Simulation summary

BaCaZnS3 (Cmcm) by DFT-r2SCAN -> calculated least direct gap slope with log volume 0.88 eV, hydrostatic bulk modulus 40.7 GPa
ordered Hf0.5Zr0.5O2 (I4_1md) by DFT-r2SCAN -> calculated least direct gap slope with log volume -0.90 eV, hydrostatic bulk modulus 188 GPa